{"formula": "(101) face of alpha-cristobalite SiO2 carrying 4.9 hydroxyls per square nanometre as single silanols", "case": "Si atom (in C3H8ClOSi; bonded to O, C and Cl, and to O of the surface) of the adsorbed product of the step O-Si(nPr)Cl2* + H2O → O-Si(nPr)Cl(OH)* + HCl (earlier: Si(nPr)Cl3 binds at O-H and loses Cl as HCl), coverage 0.61 per nm²", "xc": "PBEsol ΔSCF on r2SCAN+rVV10 geometries", "remark": "its lab check passed, but had no case like this; the product may have lower forms", "Si 2p3/2 core-electron binding energy (CEBE) from the adsorbate-free substrate's vacuum level on a scale anchored to one measured line [eV]": 107.82, "Si 2p3/2 CLS relative to the substrate component [eV]": -0.58}